When Sb2WO6 (Aea2) (+1.5% isotropic strain within the (010) plane) is calculated with DFT (PBEsol) (remark: doubtful), the m_e* is 1.74 m_0.
When InGa4AlP6 (P3m1) is calculated with DFT (PBEsol), the m_e* is 0.18 m_0.
We ran DFT (PBEsol) on Ga2Al2SiO8 (C2/m) and found that its m_e* is 0.38 m_0.
We ran DFT-LDA on Sn4Se5S3 (Cm) (remark: doubtful) and found that its m_e* is 0.38 m_0.
We ran DFT (PBE) on the potassium sodium selenide K5NaSe3 (P-62m) (lattice parameters set to Rb5NaSe3 values) and found that its m_e* is 0.27 m_0.
In experiments on BaO (phase not stated), the electron mass is 0.86 m_e (500 to 700 K, polaron, Hall mobility). When the barium oxide BaO (P4/nmm) is calculated with PBE+D3(BJ), the m_e* is 0.43 m_0.
When hexagonal La2O3 (P-3m1) (-3% isotropic strain within the (0001) plane) is calculated with PBE+D3(BJ), the m_e* is 1.28 m_0.
When a 2D sheet of tin cadmium selenide SnCdSe2 (ε = +3% along the shortest lattice translation, zero transverse strain) is calculated with r2SCAN+D3(BJ), the m_e* is 0.33 m_0.
We ran PW91 on the lithium tantalum niobium sulfide Li2TaNbS6 (R3) and found that its m_e* is 0.57 m_0.
When LuTaO4 (P-4m2) is calculated with DFT-LDA (remark: doubtful), the m_e* is 0.62 m_0.
We ran DFT (PBE) on BaPbTi2O6 (Pm) (-1.5% biaxial strain in the (001) plane) and found that its m_e* is 0.73 m_0.
When HfO2 (P42/nmc) is calculated with DFT (PBEsol), the m_e* is 0.84 m_0.
When Ge2ZrHfO6 (P4/mmm) is calculated with r2SCAN meta-GGA (remark: doubtful), the m_e* is 0.30 m_0.
We ran optB88-vdW on tetragonal scheelite NaO4I (+3% isotropic strain within the (001) plane) and found that its m_e* is 0.54 m_0.
We ran DFT (PBEsol) on the Th-Pt-Sn compound ThPtSn (F-43m) and found that its m_e* is 0.31 m_0.
We ran r2SCAN+rVV10 on CaH2O2 (P-3m1) and found that its m_e* is 0.48 m_0.
When Sn3SiO8 (Pmmm) is calculated with DFT (PBE), the m_e* is 0.19 m_0.
When the molybdenum tungsten oxide MoWO6 (Amm2) (biaxially strained by +1.6% in the (001) plane, cell otherwise fixed) is calculated with DFT (PBEsol), the m_e* is 0.42 m_0.
When the tungsten molybdenum sulfide WMoS4 (Pm) (+0.5% isotropic strain within the (001) plane) is calculated with PBE+D3(BJ) (remark: doubtful), the m_e* is 0.63 m_0.
When thortveitite-type V2Zn2O7 (at 6 GPa) is calculated with DFT-LDA, the m_e* is 1.27 m_0.
In the lab, unstrained SnO2 (P42/mnm) shows an electron mass of 0.3 m_e (density-of-states). We ran DFT (PBE) on rutile SnO2 (P42/mnm) (+1.12% shear strain between [100] and [001]) and found that its m_e* is 0.17 m_0.
When the lead zirconium titanium oxide Pb2ZrTiO6 (Amm2) is calculated with PBEsol+U, the m_e* is 0.31 m_0.
When the magnesium cadmium telluride MgCdTe2 (R3m) (-3% isotropic strain within the (0001) plane) is calculated with GLLB-SC, the m_e* is 0.15 m_0.
When the zinc aluminum oxide Zn2Al2O5 (P6_3/mmc) is calculated with PBEsol+D3(BJ), the m_e* is 0.31 m_0.